Cl adsorbed on clean Pt(111), coverage 1.2 nm⁻², 0.80 nm² supercell by r2SCAN+rVV10 (remark: from a provisional projection; r2SCAN+rVV10's magnetism here may be an artefact) -> mean ICOHP of the intact Pt–Pt back bonds before modification, for surface Pt bonded to 1 Cl of the added atoms -1.08 eV, final-state average ICOHP of the unbroken back bonds to Pt of surface Pt atoms having 1 added Cl neighbours -1.00 eV